Calculated properties

| Crystal | Space group | Functional | Result |
|---|---|---|---|
| Ga₃Al₃Sb₂P₄ | Cm | PBEsol | D_calc 3.989 g/cm³; mean nearest-neighbour distance 2.404 Å; a-axis lattice constant 13.29 Å; b-axis length 4.013 Å; unit cell dimension c 11.34 Å; cell angle beta (conventional cell) 115.2 degrees |
| Ir₃RuRh₆Ni₂Al₁₂ | Fmm2 | PBE | D_calc 8.989 g/cm³; mean nearest-neighbour distance 2.563 Å; a-axis lattice constant 6.023 Å; b-axis length 8.431 Å; unit cell dimension c 25.26 Å; mean bond length at the Ru site for 8-fold coordination 2.588 Å |
| LiBaPdH3 | P63/mmc | PBE | D_calc 4.691 g/cm³; mean nearest-neighbour distance 2.040 Å; a-axis lattice constant 5.888 Å; unit cell dimension c 5.982 Å; mean bond length at the Li site for 6-fold coordination 2.212 Å |
| GaAl₃As₄ | Pm | r2SCAN | D_calc 4.092 g/cm³; mean nearest-neighbour distance 2.454 Å; a-axis lattice constant 6.587 Å; b-axis length 4.005 Å; unit cell dimension c 6.928 Å; cell angle beta (conventional cell) 90.02 degrees |
| HfWO₄ | Pc | PBE | D_calc 10.59 g/cm³; mean nearest-neighbour distance 2.059 Å; a-axis lattice constant 5.063 Å; b-axis length 5.069 Å; unit cell dimension c 5.330 Å; cell angle beta (conventional cell) 102.2 degrees |
| Sr₂ZrTiO₆ | P4/mmm | PBE | D_calc 5.099 g/cm³; mean nearest-neighbour distance 2.163 Å; a-axis lattice constant 5.720 Å; unit cell dimension c 4.083 Å; mean bond length at the Sr site for 12-fold coordination 2.870 Å |
| Pb₂TeSe | P4/mmm | PBE | D_calc 7.836 g/cm³; mean nearest-neighbour distance 3.204 Å; mean bond length at the Te site for 6-fold coordination 3.204 Å; mean bond length at the Se site for 6-fold coordination 3.204 Å |
| YHfNi4 | F-43m | PBE | D_calc 9.498 g/cm³; mean nearest-neighbour distance 2.630 Å; a-axis lattice constant 7.055 Å; mean bond length at the Hf site for 16-fold coordination 2.956 Å; mean bond length at the Y site for 16-fold coordination 2.958 Å |
| V₁₂CdHgGe₂ | Fm3̄ | PBEsol | D_calc 8.008 g/cm³; mean nearest-neighbour distance 2.388 Å; a-axis lattice constant 9.609 Å; mean bond length at the Hg site for 12-fold coordination 2.728 Å; mean bond length at the Cd site for 12-fold coordination 2.696 Å |
| BaSrPt₁₀ | P6/mmm | PBE | D_calc 15.51 g/cm³; mean nearest-neighbour distance 2.790 Å; a-axis lattice constant 5.540 Å; unit cell dimension c 8.764 Å; mean bond length at the Ba site for 18-fold coordination 3.425 Å; mean bond length at the Sr site for 18-fold coordination 3.417 Å |
| HfNbGe₂O₈ | P422 | PBEsol | D_calc 7.567 g/cm³; mean nearest-neighbour distance 1.860 Å; a-axis lattice constant 5.068 Å; unit cell dimension c 4.653 Å; mean bond length at the Ge site for 4-fold coordination 1.799 Å |
| Mg₂BiSb₃O₁₂ | Cmm2 | r2SCAN | D_calc 6.493 g/cm³; mean nearest-neighbour distance 1.997 Å; a-axis lattice constant 6.646 Å; b-axis length 6.674 Å; unit cell dimension c 9.397 Å; mean bond length at the Bi site for 6-fold coordination 2.096 Å |